At the r2SCAN level, Fe5B3 in I4/mcm, no. 140 shows a V/N of 9.0 Å3/atom.